Simulation summary

Co$_3$Si in P6$_3$/mmc, no. 194, substitutional In on the Co site, 1/18 substitution by DFT (PBEsol) → substitution energy 2.19 eV
Cs$_2$SrCdAs$_2$ in P$\bar{4}$m2, no. 115, substitutional Rb on the Cs site, 1/8 substitution by HSE06 hybrid DFT → substitution energy 0.07 eV
ScZrRh2 in P4/mmm, Ti substituting for Sc, 1 in 8 by PET-OMAD-S (machine-learned potential) → substitution energy 0.73 eV
Sc$_4$C$_2$Bi in R$\bar{3}$m, no. 166, substitutional Ge on the Bi site, 1/4 substitution by PET-MAD-S 1.6 (machine-learned potential) → substitution energy 0.01 eV
rhombohedral Ba$_2$BiTaO$_6$, substitutional Al on the Ta site, 1/4 substitution by HSE06 hybrid DFT (remark: doubtful: it includes the strain energy of another functional's geometry) → substitution energy 4.32 eV
SbS in P-3m1, Te substituting for Sb (site 2 of 3), 1 in 18 by r²SCAN+D4 (remark: doubtful: the cells may differ in a second way, such as a distortion that only some of them made, so their differences needn't come from the stated change) → substitution energy 0.79 eV
D022 titanium trialuminide, substitutional Pt on the Al site (site 2 of 2), 1/27 substitution by r²SCAN+SOC → substitution energy -0.82 eV
ScCu$_2$InO$_4$ in C2/m, no. 12, substitutional Cd on the Cu site (site 2 of 3), 1/8 substitution by r2SCAN meta-GGA → substitution energy 0.63 eV
AgCu$_{19}$ in P$\bar{1}$, no. 2, substitutional Ni on the Cu site (site 9 of 10), 1/38 substitution by HSE06 hybrid DFT → substitution energy 0.22 eV
In$_7$P$_2$As$_2$Sb$_3$ in I$\bar{4}$m2, no. 119, substitutional Bi on the Sb site (site 1 of 2), 1/6 substitution by r²SCAN+SOC → substitution energy 0.49 eV
AuCuSn$_2$ in P$\bar{1}$, no. 2, substitutional Ga on the Sn site (site 3 of 3), 1/12 substitution by optPBE-vdW (remark: doubtful: it includes the strain energy of another functional's geometry) → substitution energy 0.05 eV
YNiAu in P2$_1$/c, no. 14, substitutional Ag on the Au site, 1/8 substitution by r2SCAN meta-GGA → substitution energy 0.88 eV
Zn$_2$SnSe$_4$ in I$\bar{4}$, no. 82, substitutional In on the Sn site, 1/5 substitution by PET-OMat-S (machine-learned potential) → substitution energy 0.12 eV
CuAlSeTe in I2$_1$2$_1$2$_1$, no. 24, substitutional S on the Se site, 1/8 substitution by DFT (PBEsol) → substitution energy -0.31 eV
CrNi$_5$ in P$\bar{6}$2m, no. 189, substitutional Pd on the Ni site (next to 3 Cr and 9 Ni), 1/30 substitution by BEEF-vdW (remark: doubtful: it includes the strain energy of another functional's geometry) → substitution energy 0.33 eV
Tl$_2$PdCl$_3$Br in Amm2, no. 38, substitutional Se on the Br site, 1/4 substitution by PET-OMat-S (machine-learned potential) → substitution energy 1.65 eV
Ta$_3$Sn in P4/mmm, no. 123, substitutional Pb on the Sn site, 1/8 substitution by r2SCAN meta-GGA → substitution energy 1.13 eV
Y$_3$ScO$_6$ in R$\bar{3}$, no. 148, substitutional Ag on the Y site, 1/12 substitution by DFT (PBEsol) → substitution energy 10.20 eV
La$_2$ZnPtO$_6$ in C2/m, no. 12, substitutional Ga on the Zn site, 1/4 substitution by WC (remark: doubtful: it includes the strain energy of another functional's geometry) → substitution energy 0.31 eV
Cu$_2$Al$_3$ in P$\bar{3}$m1, no. 164, substitutional Ge on the Cu site, 1/12 substitution by HSE06 hybrid DFT (remark: doubtful) → substitution energy 1.78 eV
Cu$_2$HgSiSeTe$_3$ in Cm, no. 8, substitutional In on the Hg site, 1/4 substitution by r2SCAN meta-GGA → substitution energy 0.07 eV
Rh in Fm-3m, Sn substituting for Rh, 1 in 27 by DFT (PBEsol) → substitution energy -0.59 eV
ScZrTi$_2$P$_2$ in I4mm, no. 107, substitutional As on the P site (next to 4 Sc, 4 Ti and 1 Zr), 1/10 substitution by DFT (PBEsol) → substitution energy 0.54 eV
RhSi$_2$ in C2/m, no. 12, substitutional Co on the Rh site (site 2 of 2), 1/12 substitution by r2SCAN meta-GGA → substitution energy 0.58 eV